boron nitride in #216, Nᵢ, charge 0, spin 1/2, about D2 symmetry, nucleus: B with 4 N at 1.53 to 1.57 Å, 3.58 Å from the atom with the most spin, mean of 4 alike by DD-PBE0 on HSE06 geometries => isotropic ¹¹B hyperfine coupling a 6.67 MHz, axial ¹¹B hyperfine coupling b (A∥ = a + 2b) 1.14 MHz, quadrupole coupling eQVzz/h of ¹¹B 0.20 MHz, net spin on the atom (in its Voronoi cell) 0.008 electrons